SnPb2S2Se [P3m1, No. 156], (11-20) slab, film thickness 8.5 Å by HSEsol => electron affinity 3.29 eV
SiGe [P3m1], (11-20) surface, 4.0 Å film, hydrogen-capped by r2SCAN+SOC => electron affinity 2.90 eV
MgC2 [I4/mmm], (001) surface, 14.1 Å film by DFT (PBE) => electron affinity 4.53 eV
wurtzite CdS, (11-20) slab, film thickness 4.1 Å by PBE0@PBE => electron affinity 3.16 eV; vs experiment: CdS (P63mc): electron affinity = 4.5 eV